First-principles data

[a mean-field microkinetic model on rev-vdW-DF2 (worse than guessing on published processes)] thermal ALD of Ru on Ru(10-15) from Ru(C6H6)(chd), then N2H4, doses: 10 Pa for 2 s then 100 Pa for 10 s, with 5 s purges, chd: 1,3-cyclohexadiene (remark: this model missed its lab check; every site acts as a step edge in the model; the precursor already loosens a ligand as it lands; the model has no sink for the precursor's carbon, so any that stays limits growth; no growth of Ru, with solid C favoured; that may be false, as this functional puts deposition too far uphill): net Ru growth per cycle (100 °C) = 0.00 atoms/nm², net Ru growth per cycle (200 °C) = 0.00 atoms/nm²